Computed values

trigonal intermetallic NiCu5Al4 (space group #156), In_Al defect (site 2 of 4), 8.33% In substitution
functional: DFT (PBEsol)
a: 2.639 Å
c lattice constant: 22.61 Å
mean dopant-site bond length (CN = 12): 3.206 Å
volumetric strain based on volume per atom: 5.471 %

cubic intermetallic NbRhNi4 (space group #216), Cr_Nb defect, substituted fraction x = 1/4
functional: DFT (PBEsol)
DOS within ~0.4 eV of EF: 1.279 states/eV per atom
spin polarization near the Fermi level: 9.66 %
total spin moment per cell: 0.577 μB
max. atomic spin moment ms: 1.859 μB

orthorhombic intermetallic HfCuGaAl (space group #47), Zn_Ga defect, substituted fraction x = 1/8
functional: r2SCAN+SOC
remark: doubtful: it includes the strain energy of another functional's geometry
substitution energy E_sub: 0.53 eV

tetragonal Cs2SnCl2I2(100) slab (space group #139), slab thickness = 13.8 Å
functional: HSE06 hybrid DFT
ionization energy: 5.12 eV

TiCu2Ga (space group Fm-3m)
functional: r2SCAN+D3(BJ)-ATM
formation energy from the elements: -0.28 eV atom⁻¹

tetragonal intermetallic Sc6CuAuAl4 (space group #139)
functional: r2SCAN meta-GGA
average volume per atom: 19.0 Å³/atom

trigonal Cr3N (chromium nitride) (space group #149), neutral V_Cr defect, 24-atom supercell
functional: HSE03
DOS within ~0.4 eV of EF: 0.694 states/eV per atom

cubic Hf4Co7Ge6 (hafnium cobalt germanide) (space group #229), Ni_Co defect (6-fold site), 14.3% Ni substitution
functional: r2SCAN meta-GGA
DOS within ~0.4 eV of EF: 0.548 states/eV per atom

tetragonal intermetallic YRhBi2(100) slab (space group #129), slab thickness = 4.5 Å
functional: HSE06 hybrid DFT
ionization energy: 4.22 eV

BaIrO3 (space group P63mc), (10-10) surface, 4.9 Å film
functional: DFT (PBEsol)
E_surf: 0.49 J/m^2

rhombohedral intermetallic Sc3HfAl8 (space group #160)
functional: r2SCAN meta-GGA
DOS within ~0.4 eV of EF: 0.456 states/eV per atom

La3Pt2Cu4, (001) film, about 8 Å thick ({10-11} on the underlying hexagonal axes), with Au for the outermost Cu
functional: MVS
DOS within ~0.2 eV of EF: 0.516 states/eV per atom